Ca2PtAu (Amm2) by DFT (r2SCAN) => computed band gap 0.0 eV
Ni<sub>2</sub>AgIn<sub>2</sub>, (0001) thin film, film thickness ~10 Å, plane indexed on the ordered lattice by HSEsol+SOC => computed band gap 0.0 eV
Y<sub>2</sub>CoMnO<sub>6</sub> (010) surface (P2<sub>1</sub>/c, monoclinic), thickness t = 5.6 Å by DFT (PBEsol) => computed band gap 0.0 eV
BaIrGa<sub>2</sub> (11-20) surface (R-3m, rhombohedral), thickness t = 6.4 Å by vdW-DF3-opt1 => computed band gap 0.0 eV
Be<sub>2</sub>ZnTe<sub>3</sub> (010) surface (Cc, monoclinic), thickness t = 18.3 Å by HISS+SOC => computed band gap 2.5 eV
Ta<sub>4</sub>CoP (101) surface (P4/mcc, tetragonal), thickness t = 7.7 Å by DFT (PBEsol) => computed band gap 0.0 eV
LaScNiS<sub>3</sub> (010) surface (P2<sub>1</sub>/m, monoclinic), thickness t = 7.5 Å by DFT (PBEsol) => computed band gap 0.2 eV
WOF3 (Cmcm) by HSEsol => computed band gap 0.0 eV
Pb<sub>3</sub>Zn<sub>2</sub>S<sub>5</sub> (010) surface (C2/m, monoclinic), thickness t = 8.2 Å by hybrid DFT (HSE06) => computed band gap 2.2 eV
Rb<sub>2</sub>NaLiCu<sub>2</sub>As<sub>2</sub> (Pm, monoclinic) by M11 => computed band gap 5.6 eV
BaSrPo<sub>2</sub> (P4/mmm, tetragonal) by HSE12s => computed band gap 2.1 eV
CoPdNi<sub>2</sub> (110) surface (P4/mmm, tetragonal), thickness t = 7.3 Å by HSE12s => computed band gap 0.0 eV
Y<sub>5</sub>Nb<sub>2</sub>O<sub>12</sub> (C2/m, monoclinic) by DFT (r2SCAN) => computed band gap 0.0 eV
RbCrVCl<sub>6</sub> (11-20) surface (P312, trigonal), thickness t = 6.2 Å by DFT (r2SCAN) => computed band gap 0.5 eV
Sc<sub>2</sub>O, (101) thin film, thickness ~12 Å, Lu replacing the outermost Sc atoms by DFT (PBEsol) => computed band gap 0.0 eV
Mo<sub>6</sub>SbAs (Pm-3, cubic) by DFT (LDA) => computed band gap 0.0 eV
Ag2S (P212121) by DFT (r2SCAN) => computed band gap 0.0 eV [measured: Ag2S (P21/c): band gap 1.03 eV]
HfO<sub>2</sub> (hafnium oxide) (P4/nbm, tetragonal) by DFT (PBEsol) => computed band gap 4.1 eV [measured: HfO2 (phase not stated): band gap 5.68 eV (approximate value)]
Ga2Ge2O7 (P21/c), (010) surface, 4.9 Å film by hybrid DFT (HSE06) => computed band gap 3.8 eV
rock-salt MgS (Fm-3m) by DFT (PBEsol) => computed band gap 2.7 eV
Pt<sub>5</sub>PdCu<sub>4</sub> (110) surface (P4/mmm, tetragonal), thickness t = 7.7 Å by optB88-vdW => computed band gap 0.0 eV
Sc3ZrO (Cm) by DFT (PBEsol) => computed band gap 0.0 eV
Fe4ZnGa (C2/m), (100) surface, 7.0 Å film by PBEsol+DMFT => computed band gap 0.0 eV
IrSnS<sub>4</sub> (C2/m, monoclinic), two-dimensional (2D) nanosheet, 4-layer slab by HSE12 => computed band gap 0.0 eV
CuIn<sub>2</sub>AsS<sub>2</sub> (100) surface (I-4m2, tetragonal), thickness t = 10.2 Å by hybrid DFT (HSE06) => computed band gap 0.2 eV
NbV<sub>3</sub>Mo<sub>2</sub>Si<sub>4</sub> (Amm2, orthorhombic) by HISS => computed band gap 0.0 eV
HfTi<sub>4</sub>N<sub>4</sub> (001) surface (I4/m, tetragonal), thickness t = 6.3 Å by r²SCAN+SOC => computed band gap 0.0 eV
IrNiSn<sub>4</sub> (101) surface (P4/mmm, tetragonal), thickness t = 10.9 Å by hybrid DFT (HSE06) => computed band gap 0.0 eV
SrAl2Te4, (100) film, about 12 Å thick (on the ordered crystal's own axes), with S for the outermost Te by hybrid DFT (HSE06) => computed band gap 2.8 eV
Ba2PtAl (R3m), (11-20) surface, 4.4 Å film by DFT (r2SCAN) => computed band gap 0.0 eV
Sr3Zn2Sn4 (C2/m), (110) surface, 8.7 Å film by DFT (LDA) => computed band gap 0.0 eV
Ni3Ti-type ZrPt<sub>3</sub> (0001) surface, thickness t = 16.2 Å by hybrid DFT (HSE06) => computed band gap 0.0 eV